DFT results

NdFeSi (space group P4/nmm), no spin by DFT-r2SCAN → formation energy -0.43 eV/atom
monoclinic Br1 F5 Pb3 (space group Pm, no. 6) by DFT-r2SCAN → formation energy -2.25 eV/atom